Calculated properties

LDA gives A15 Nb3Pt (Pm-3n) a D(E) averaged from about 0.4 eV below to about 0.4 eV above EF of 1.067 states/eV per atom.
r²SCAN predicts that trigonal Cd2HgZnTe4 (P3m1, trigonal) has a direction-averaged hole mass mh (harmonic mean) of 0.157 mₑ.
N12 gives tetragonal MnZn3Se4 (P-42m, tetragonal) a maximum site-projected spin moment of 4.136 Bohr magnetons.
PBEsol+DMFT gives hexagonal TiNiSi (P63mc, hexagonal) a largest long-lived d-shell local moment in the paramagnetic state of 0.061 Bohr magnetons, a largest instantaneous d-electron local moment of 1.616 Bohr magnetons and a quasiparticle mass enhancement 1/Z of 1.201.
HSE12s+SOC predicts that cubic CaLaAu2 (Fm-3m, cubic) has a volume of 25.6 Å³/atom.
GGA-PBEsol predicts that ZnHfO3 (R3c) has a calculated electronic band gap of 3.53 eV.
GGA-PBEsol gives Ruddlesden–Popper Cs3Cd2Cl7 an ε(0) of 9.4.
r²SCAN gives tetragonal Ta4Au (I4/m, tetragonal) (-1% equibiaxial strain in (110)) a volume of 17.7 Å³/atom.